Calculated properties

We ran r2SCAN on the (112) face of PdAcSi (space group #109) and found that its specific surface energy is 0.99 J/m2.
When the (112) surface of Hf2Pd5Au (space group P4/mmm) is calculated with RPBE, the RPBE energy barrier for dissociative chemisorption of H2(g) is 0.50 eV, the ETS for H2 dissociation in RPBE is 0.50 eV and the dissociative chemisorption energy of H2 with fragments on neighbouring sites at the RPBE level is -0.28 eV.
We ran r2SCAN+rVV10 on VBO4 (space group I-4) and found that its net magnetization is 0.00 μB per atom.
We ran r2SCAN on ZrHf2B6 (space group #191) and found that its density is 9.45 g/cm^3, its formation energy with respect to competing phases is 1 meV atom⁻¹, its cohesive energy is 7.24 eV per atom and its density of states at the Fermi level is 0.08 per eV per atom.
When Ba2ClF3 (space group #164) is calculated with r2SCAN, the density is 4.88 g/cm^3, the formation energy with respect to competing phases is 43 meV atom⁻¹ and the cohesive energy is 5.18 eV per atom.
When (P, S)-codoped ZnTe (10^18.8 and 10^17.5 cm⁻³, respectively) grown at 1000 °C and an anion share of 1 is calculated with our DFT code (r2SCAN), the log10 p (cm^-3) is 19.51, the acceptor binding energy is 0.0447 eV, the log10 of the compensating charge density in e/cm³ is 14.79 and the chemical potential excess over saturation is -0.156 eV.
When BAs with Be impurities at 10^18.55 cm⁻³, grown at 900 °C under conditions corresponding to 0.1 on a scale from anion-poor (0) to anion-rich (1) is calculated with VASP (PBEsol) (remark: an upper limit), the log10 of the compensating charge density in e/cm³ is 12.
We ran PBEsol on Sm2SrS2F4 (space group #12) and found that its atomic volume is 16.9 A^3/atom.